Simulation summary

Ta2V2Cr7FeMo4 (space group I-42m); GGA-PBEsol; energy of formation 0.05 eV/atom
Ba2ZnSbBi (space group Cmc2_1); GGA-PBEsol; energy of formation -0.79 eV/atom
Sc4CoCu2Ga (space group R-3m); PET-OMat-S (machine-learned potential); energy of formation -0.40 eV/atom
Ag4SiCO6 (space group Pm); OFR2 (remark: doubtful: it includes the strain energy of another functional's geometry); energy of formation -1.04 eV/atom